Simulation summary

single molybdenum adatom at the B-type step edge, with its triangular microfacet, on magnesium (0001) | transition-state theory on r2SCAN+rVV10 (remark: this method missed its lab check on barriers; the adatom is metastable, as it's lower once it enters or rearranges the surface; functionals disagree on its spin) | single-path rate of adatom descent at the step via the hopping mechanism at 25 °C 11000 s⁻¹ | single-path rate of adatom descent at the step via the hopping mechanism at 100 °C 500000 s⁻¹ | single-path rate of adatom descent at the step via the hopping mechanism at 250 °C 3.8e+07 s⁻¹ | single-path rate of adatom descent at the step via the hopping mechanism at 400 °C 4.2e+08 s⁻¹
single Pt atom adsorbed at a close-packed step of Ag(100) | transition-state theory on r2SCAN+rVV10 (remark: this method missed its lab check on barriers; the adatom is metastable, as it's lower once it enters or rearranges the surface) | single-path rate of adatom descent at the step via the hopping mechanism at 25 °C 3.4e-14 s⁻¹ | single-path rate of adatom descent at the step via the hopping mechanism at 100 °C 5.3e-09 s⁻¹ | single-path rate of adatom descent at the step via the hopping mechanism at 250 °C 0.0044 s⁻¹ | single-path rate of adatom descent at the step via the hopping mechanism at 400 °C 8.4 s⁻¹